Computed values

| Crystal | Symmetry | System | Functional | Remark | Result |
|---|---|---|---|---|---|
| CsBrF₂ | P4/mmm | - | hybrid DFT (HSE06) | - | E_f -1.77 eV per atom |
| Cu2PtBr6 | P-31m | - | r²SCAN+rVV10 | - | electron DOS mass 2.00 m0; effective electron mass mn* in the direction of lowest mass 0.36 m0; effective electron mass mn* in the direction of largest mass 0.68 m0; splitting between the lowest and next conduction bands at the conduction band minimum 0.04 eV; hole DOS mass 1.61 m0; hole effective mass in the lightest direction 0.85 m0 |
| cesium ditungstate (Cs₂W₂O₇) | R3̄m | - | r²SCAN+rVV10 | - | ρ 4.08 g/cm³; energy relative to competing phases 222 meV per atom; cohesive energy 5.69 eV per atom |
| zinc selenogallate (ZnGa₂Se₄) | P4̄2m | - | r²SCAN+rVV10 | - | average electron effective mass 0.18 m0 |
| MgPt₄Al₄ | R3̄m | - | DFT (PBE) | - | magnetization M 0.00 μB/atom |
| Ni₂Al | P3̄m1 | - | DFT (r2SCAN) | - | E_f -0.36 eV per atom |
| BiB₃S₆ | P2₁/c | - | r²SCAN+rVV10 | - | atomic volume 21.8 A^3/atom |
| CuAuH₂S₂ | Cmme | - | r²SCAN, of the electrons alone | - | birefringence δ 0.564; refractive index (RI) 2.386 |
| VMoC2 | P63/mmc | - | DFT-LDA | - | TDDFT absorption depth at 30.4 nm 11.5 nm; TDDFT absorption depth at 58.4 nm 5.4 nm; reflectance at a wavelength of 30.4 nm from time-dependent density functional theory 1.14 %; reflectance at a wavelength of 58.4 nm from time-dependent density functional theory 27.4 % |
| Hg2Ge2O5 | C2 | - | DD-r²SCANH with spin-orbit coupling | - | calculated band gap 5.31 eV |
| silver copper selenide (AgCuSe) | P4/nmm | - | hybrid DFT (HSE06) | - | calculated band gap 0.00 eV |
| OsSbP | Pmn2₁ | - | vdW-DF3-opt2 | - | ρ 10.47 g/cm³; energy relative to competing phases 65 meV per atom |
| LaSbO₂Se | I4mm | - | DFT (r2SCAN) | - | static dielectric constant ε0 53.6 |
| Pd₂Al | Pnma | - | r²SCAN, for the best-conducting or the mean polarisation | above a zero of ε1 at 4.17 eV that is too damped to count | lowest plasmon energy (best-conducting or mean polarization) 15.79 eV |
| NaNi₂As₂ | I4/mmm | - | DFT (r2SCAN) | - | atomic volume 16.1 A^3/atom |
| CsNbB₂O₆ | Pmn2₁ | - | the Bethe-Salpeter equation (on r²SCAN's bands) | - | BSE-calculated electron–hole binding energy of the lowest-lying spin-singlet exciton 1.133 eV; energy offset ΔE of the lowest optically bright exciton from the lowest singlet state 450 meV; energy difference ΔE between the first non-dark singlet state and the lowest singlet state 0.000 meV; first bright exciton's total oscillator strength 0.13 per nm³; polarization-maximized oscillator strength of the lowest bright excitonic transition 0.4 per nm³; singlet–triplet exchange splitting of the lowest exciton 362.0 meV |
| Mg₂RhAl | F4̄3m | - | DFT (r2SCAN) | - | E_f -0.42 eV per atom |
| ZrNb | Pm-3m | - | DFT (r2SCAN) | - | E_f 0.16 eV per atom |
| MgTiO₂ | R3m | temperature: 300 | DFT (r2SCAN) | - | κL along the highest-κ direction at 300 K (r2SCAN, BTE) 52.20 W m-1 K-1; 300 K lattice thermal conductivity (LTC) in the lowest-κ direction from r2SCAN Boltzmann transport calculations 28.33 W m-1 K-1; max/min LTC anisotropy at 300 K (DFT-r2SCAN + BTE) 1.84; κL (avg., isotopically pure, 300 K, r2SCAN-BTE) 52.69 W m-1 K-1; average phonon broadening relative to mode frequency at 300 K from the BTE with the r2SCAN functional 0.4 %; Λ50 at 300 K (phonon BTE, r2SCAN) 33.9 nm |
| LaCoC | P42/mmc | - | r²SCAN+rVV10 | - | magnetization M 0.00 μB/atom |
| BaNi₂P₂ | I4/mmm | - | a calculation of the electrons' pair interaction (RPA screening on LDA's bands) | - | screened Coulomb interaction parameter μ 0.34 |
| CaZn₂Al₂ | I4/mmm | - | phonons alone in PBEsol, at 300 K | - | electron mean free path at 300 K 14.7 nm |
| NaHgCl | P4/nmm | - | r²SCAN+rVV10, for the best-conducting or the mean polarisation | - | lowest plasmon energy (best-conducting or mean polarization) 4.10 eV |
| Si(OH)2F2 | P21/c | - | DFT (r2SCAN) | - | magnetization M 0.00 μB/atom |